Si-Si bond cleavage in Si(SiH$_3$)$_2$(OH)-SiH$_3$ (a cluster model of silicon) by HF in aqueous solution, associative pathway, 6 additional explicit waters, etchant concentration 1 mol/L
functional: LC-ωPBE-D3(BJ)/SMD//B3LYP-D4
remark: this method missed its lab check; in ωB97M-V/SMD it lies below a neighboring minimum, so is no barrier from that side
Gibbs energy of the third transition state relative to the separated reactants (H transfer, 25 °C): 99.4 kJ/mol

Si–Si bond scission by HF$_2$⁻ in water for the silicon model cluster SiH$_2$F–SiH$_3$, associative pathway, 3 additional explicit waters, etchant concentration 1 mol/L
functional: LC-ωPBE-D3(BJ)/SMD//B3LYP-D4
remark: this method missed its lab check; in ωB97M-V/SMD it lies below a neighboring minimum, so is no barrier from that side
Gibbs energy of the third transition state relative to the separated reactants (Si-F forms and H transfer, 25 °C): 82.5 kJ/mol
Gibbs energy of the fourth transition state relative to the separated reactants (2 H transfers, 25 °C): 56.7 kJ/mol

the aqueous cleavage of the Si-Si bond of SiH(OSiH3)2-SiH3 (a cluster model of silicon's native oxide) by HF, 3 further explicit waters, etchant at 1 mol/L, associative path
functional: PBE0-D3(BJ)/SMD//B3LYP-D4
remark: this method missed its lab check; in ωB97M-V/SMD it lies below a neighboring minimum, so is no barrier from that side
Gibbs energy of the third transition state relative to the separated reactants (2 H transfers, 25 °C): 66.5 kJ/mol

the aqueous cleavage of the Si-Ge bond of Si(GeH3)(OH)2-GeH3 (a cluster model of SiGe) by HF with H3O⁺, 3 further explicit waters, etchant at 1 mol/L, its parts already together, associative path
functional: LC-ωPBE-D3(BJ)/SMD//B3LYP-D4
remark: this method missed its lab check; in ωB97M-V/SMD it lies below a neighboring minimum, so is no barrier from that side
Gibbs energy of the third transition state relative to the separated reactants (2 H transfers, 25 °C): 78.8 kJ/mol

aqueous WO$_2$(OH)-OWO$_2$OH + H$_3$PO$_4$ reaction (W–O cleavage, WO$_3$ cluster model), 3 extra explicit H2O, [etchant] = 1 M, incoming ligand coordinates to the metal first
functional: LC-ωPBE-D3(BJ)/SMD//B3LYP-D4
remark: this method missed its lab check; no saddle was found, so a constrained structure stands in for it; in ωB97M-V/SMD it lies below a neighboring minimum, so is no barrier from that side; includes the metal's uptake of water; the metal may hold too few waters; forms with a further bridge, which can be much lower, were left out
Gibbs energy of the third transition state relative to the separated reactants (W-O breaks, 25 °C): -2.9 kJ/mol

the aqueous cleavage of the Si-O bond of Si(OH)3-OSiH3 (a cluster model of SiO2) by HF with HCl, 3 further explicit waters, etchant at 1 mol/L, its parts already together, associative path
functional: LC-ωPBE-D3(BJ)/SMD//B3LYP-D4
remark: this method missed its lab check; in ωB97M-V/SMD it lies below a neighboring minimum, so is no barrier from that side
Gibbs energy of the third transition state relative to the separated reactants (Si-O breaks, 25 °C): 39.4 kJ/mol

H$_3$O⁺-assisted cleavage of the Si–N bond of Si(NH$_2$)$_3$-NH$_2$ (a Si3N4 model cluster) by H$_3$PO$_4$ in water, explicit solvation by 3 extra waters, 1 molar etchant in preassociated form, associative channel
functional: PBE0-D3(BJ)/SMD//B3LYP-D4
remark: this method missed its lab check
Gibbs energy of the third transition state relative to the separated reactants (Si-O forms, 25 °C): -91.6 kJ/mol
Gibbs energy of the fourth intermediate relative to the separated reactants (adduct, 25 °C): -146.8 kJ/mol
Gibbs energy of the fifth intermediate relative to the separated reactants (adduct, 25 °C): -141.3 kJ/mol
Gibbs energy of the sixth intermediate relative to the separated reactants (adduct, 25 °C): -197.1 kJ/mol
Gibbs energy of the fifth transition state relative to the separated reactants (Si-N breaks, 25 °C): -131.2 kJ/mol
Gibbs energy of the product complex relative to the separated reactants (25 °C): -194.7 kJ/mol

aqueous cleavage of the Si-O bond of Si(OH)3-OH by NH2OH (by its O), associative pathway, 3 additional explicit waters, etchant concentration 1 mol/L
functional: r2SCAN-D4/SMD//B3LYP-D4
remark: this method missed its lab check; in ωB97M-V/SMD it lies below a neighboring minimum, so is no barrier from that side
Gibbs energy of the third transition state relative to the separated reactants (Si-O breaks, 25 °C): 65.1 kJ/mol

aqueous-phase scission of the silicon–germanium bond in SiH(GeH$_3$)F-GeH$_3$ (a molecular model for SiGe) by the F⁻ ion, associative pathway, 3 additional explicit waters, etchant concentration 1 mol/L
functional: ωB97M-V/C-PCM//B3LYP-D4
remark: this method missed its lab check; no saddle was found, so a constrained structure stands in for it
Gibbs energy of the third transition state relative to the separated reactants (Si-O forms, 25 °C): 29.4 kJ/mol

Ge–H bond-breaking reaction of GeH(SiH$_3$)F–H, a cluster model for SiGe, with OH⁻(aq), associative pathway, 3 additional explicit waters, etchant concentration 1 mol/L
functional: PBE0-D3(BJ)/SMD//B3LYP-D4
remark: this method missed its lab check; in ωB97M-V/SMD it lies below a neighboring minimum, so is no barrier from that side
Gibbs energy of the third transition state relative to the separated reactants (H transfer, 25 °C): 83.5 kJ/mol

ethylenediamine-promoted Si–O bond hydrolysis of the SiO$_2$ cluster model Si(OSiH$_3$)F$_2$-OSiH$_3$ in water, associative pathway, 3 additional explicit waters, etchant concentration 1 mol/L
functional: ωB97M-V/SMD//B3LYP-D4
remark: this method missed its lab check; in ωB97M-V/SMD it lies below a neighboring minimum, so is no barrier from that side
Gibbs energy of the third transition state relative to the separated reactants (H transfer, 25 °C): -19.2 kJ/mol

the aqueous cleavage of the Si-O bond of Si(CH3)(OH)2-OSiH3 (a cluster model of a low-k organosilicate) by HF with H3O⁺, 3 further explicit waters, etchant at 1 mol/L, its parts already together, associative path
functional: PBE0-D3(BJ)/SMD//B3LYP-D4
remark: this method missed its lab check; in ωB97M-V/SMD it lies below a neighboring minimum, so is no barrier from that side
Gibbs energy of the third transition state relative to the separated reactants (Si-O breaks and H transfer, 25 °C): 45.6 kJ/mol

the aqueous cleavage of the Ga-As bond of Ga(OH)2(H2O)-AsH2 (a cluster model of GaAs) by HBr, 3 further explicit waters, etchant at 1 mol/L, its parts already together, a path on which the metal first binds the new group
functional: DLPNO-CCSD(T)/CBS//B3LYP-D4 plus ωB97M-V/SMD solvation
remark: this method missed its lab check; in ωB97M-V/SMD it lies below a neighboring minimum, so is no barrier from that side; includes the metal's uptake of water; the metal may hold too few waters
Gibbs energy of the third transition state relative to the separated reactants (Ga-As breaks, 25 °C): -6.5 kJ/mol

silicon nitride wet-etch step in which aqueous H$_3$O⁺ breaks the Si-N bond of the model cluster Si(NHSiH$_3$)(NH$_2$)$_2$-NHSiH$_3$ by acid hydrolysis, associative pathway, 3 additional explicit waters, etchant concentration 1 mol/L
functional: LC-ωPBE-D3(BJ)/SMD//B3LYP-D4
remark: this method missed its lab check; in ωB97M-V/SMD it lies below a neighboring minimum, so is no barrier from that side
Gibbs energy of the third transition state relative to the separated reactants (3 H transfers, 25 °C): -5.8 kJ/mol
Gibbs energy of the fourth transition state relative to the separated reactants (H transfer, 25 °C): -1.2 kJ/mol

breaking of the Si-N bond by H$_2$PO$_4$⁻(aq) in SiN_x modeled as the cluster Si(NH$_2$)$_2$(OH)-NHSiH$_3$, associative pathway, 3 additional explicit waters, etchant concentration 1 mol/L
functional: r2SCAN-D4/SMD//B3LYP-D4
remark: this method missed its lab check; the vibrations don't confirm a saddle
Gibbs energy of the third transition state relative to the separated reactants (Si-N breaks, 25 °C): -9.3 kJ/mol

NbO(OH)2-NHNbO(OH)2 + H2O2 reaction (aq, Nb–N cleavage, O–O retained, cluster model of oxidized Nb nitride surface), pathway with the entering group first bound to the metal, at 1 M etchant with 3 more explicit waters
functional: PBE0-D3(BJ)/SMD//B3LYP-D4
remark: this method missed its lab check; no saddle was found, so a constrained structure stands in for it; in ωB97M-V/SMD it lies below a neighboring minimum, so is no barrier from that side; includes the metal's uptake of water; the metal may hold too few waters; forms with a further bridge, which can be much lower, were left out
Gibbs energy of the third transition state relative to the separated reactants (Nb-N breaks, 25 °C): -33.4 kJ/mol

the aqueous cleavage of the Si-O bond of Si(OSiH3)2F-OSiH3 (a cluster model of SiO2) by HF with H3O⁺, 3 further explicit waters, etchant at 1 mol/L, its parts already together, associative path
functional: ωB97M-V/C-PCM//B3LYP-D4
remark: this method missed its lab check; in ωB97M-V/SMD it lies below a neighboring minimum, so is no barrier from that side
Gibbs energy of the third transition state relative to the separated reactants (Si-O breaks, 25 °C): 50.3 kJ/mol

breaking of the Si-N bond by OH⁻(aq) in SiN_x modeled as the cluster Si(NH$_2$)$_2$F-NHSiH$_3$, associative pathway, 4 additional explicit waters, etchant concentration 1 mol/L
functional: PBE0-D3(BJ)/SMD//B3LYP-D4
remark: this method missed its lab check; in ωB97M-V/SMD it lies below a neighboring minimum, so is no barrier from that side
Gibbs energy of the third transition state relative to the separated reactants (Si-N breaks and H transfer, 25 °C): 18.4 kJ/mol

Si–O bond-breaking step in the wet etching of SiO$_2$ (modeled by the SiF$_3$-OSiH$_3$ cluster) by aqueous HF with H$_3$PO$_4$, explicit solvation by 3 extra waters, 1 molar etchant in preassociated form, associative channel
functional: LC-ωPBE-D3(BJ)/SMD//B3LYP-D4
remark: this method missed its lab check; in ωB97M-V/SMD it lies below a neighboring minimum, so is no barrier from that side
Gibbs energy of the third transition state relative to the separated reactants (2 H transfers, 25 °C): 6.9 kJ/mol

H$_3$PO$_4$ attack with Si–N bond breaking at the Si(OH)$_2$-NH site of a Si(OH)$_2$NH(SiH$_2$NH)$_2$ ring cluster representing silicon nitride in aqueous medium, associative pathway, 3 additional explicit waters, etchant concentration 1 mol/L
functional: r2SCAN-D4/SMD//B3LYP-D4
remark: this method missed its lab check
Gibbs energy of the third transition state relative to the separated reactants (Si-N breaks, 25 °C): 15.3 kJ/mol
Gibbs energy of the product complex relative to the separated reactants (25 °C): -55.2 kJ/mol

combined attack of HF(aq) and H3O⁺(aq) that cleaves the Si–N bond in silicon nitride modeled as the cluster Si(NH2)3-NHSi(OH)3, extra explicit H2O: 3, etchant: 1 mol/L, preassociated, mechanism: associative
functional: ωB97M-V/SMD//B3LYP-D4
remark: this method missed its lab check; in ωB97M-V/SMD it lies below a neighboring minimum, so is no barrier from that side
Gibbs energy of the third transition state relative to the separated reactants (H transfer, 25 °C): -81.6 kJ/mol
Gibbs energy of the fourth transition state relative to the separated reactants (H transfer, 25 °C): -95.9 kJ/mol
Gibbs energy of the seventh transition state relative to the separated reactants (H transfer, 25 °C): -135.7 kJ/mol

breaking of the Si-N bond by H$_2$PO$_4$⁻(aq) in SiN_x modeled as the cluster Si(NH$_2$)$_2$F-NHSiH$_3$, associative pathway, 3 additional explicit waters, etchant concentration 1 mol/L
functional: PBE0-D3(BJ)/SMD//B3LYP-D4
remark: this method missed its lab check; no saddle was found, so a constrained structure stands in for it
Gibbs energy of the third transition state relative to the separated reactants (Si-N breaks, 25 °C): 17.0 kJ/mol

Si-Si cleavage by HF$_2$⁻(aq) in SiGe modeled as the Si(GeH$_3$)$_2$(OH)-SiH$_3$ cluster, associative pathway, 3 additional explicit waters, etchant concentration 1 mol/L
functional: ωB97M-V/C-PCM//B3LYP-D4
remark: this method missed its lab check; the vibrations don't confirm a saddle
Gibbs energy of the third transition state relative to the separated reactants (H transfer, 25 °C): 68.2 kJ/mol

aqueous cleavage of the Zn-O bond of Zn(OH)(H2O)2-OGa(OH)2(H2O) (a cluster model of an oxide of In, Ga, Zn or Sn, such as IGZO or ITO) by oxalic acid, 3 extra explicit H2O, [etchant] = 1 M, incoming ligand coordinates to the metal first
functional: ωB97M-V/SMD//B3LYP-D4
remark: this method missed its lab check; in ωB97M-V/SMD it lies below a neighboring minimum, so is no barrier from that side; a structure keeps a stray imaginary mode; includes the metal's uptake of water; the metal may hold too few waters; forms with a further bridge, which can be much lower, were left out
Gibbs energy of the third transition state relative to the separated reactants (H transfer, 25 °C): -66.1 kJ/mol